Compound & Case & Theory & Remark & Site-averaged magnitude of C_Q for ¹⁷O (32 sites) [MHz] & Smallest absolute ¹⁷O quadrupole coupling constant C_Q among 32 sites [MHz] & Upper end of the range of ¹⁷O C_Q magnitudes across 32 sites [MHz] & Spread (1 s.d.) in the absolute value of the nuclear quadrupole coupling constant C_Q of ¹⁷O among 32 sites [MHz] & 3-site mean of the magnitude of C_Q = eQV_zz/h for O-17 bound to 1 Ga and 2 Zn [MHz] & Size of the quadrupole coupling C_Q of ¹⁷O (mean over the 3 sites where it's bonded to 2 In, 1 Ga and 1 Zn) [MHz] \\
\hline
amorphous InGaZnO4 of low density (5.24 g/cm³) & O atom (of those within 4 Å) whose 1s level changes most at an O vacancy (charge +2) & HSE06 on r2SCAN geometries & such values missed their lab check; a learned potential made the glass; some sites aren't minima in HSE06; most sites include a lasting rearrangement of the glass & 4.58 & 1.95 & 7.33 & 1.54 & 5.71 & 2.90 \\